crystal & space group & system & theory & net spin on all the Ga atoms [electrons] & net spin on all the In atoms [electrons] & net spin on all the N atoms [electrons] & net spin on all the O atoms [electrons] & net spin on all the Sn atoms [electrons] & net spin on all the Zn atoms [electrons] \\
\hline
InGaZnO4 (indium gallium zinc oxide) & P2/m, monoclinic & N_O-Sn_Ga complex, row-ordered Ga/Zn, q = +1, S = 1/2, O site coordinated by 2 Ga and 2 Zn (mean distance 2.03 Å), approximately C1 symmetry & DD-PBE0 on HSE06 geometries & -0.01 & 0.00 & 0.83 & 0.16 & -0.01 & 0.02 \\